With PBE+D3(BJ), we obtain for a neutral missing gallium atom in InGaP2 (No. 156) (36 atoms per supercell) (remark: doubtful) a net magnetic moment of the simulation cell (spin only) of 0.189 μ_B and a largest local spin magnetic moment μ_spin of 0.018 μ_B.